Calculated properties

| Formula | Case | Functional | net magnetization [μB/atom] |
|---|---|---|---|
| stannite-type CuMn₂InSe₄ | +0.5% [110] uniaxial strain | vdW-DF-C09 | 0.00 |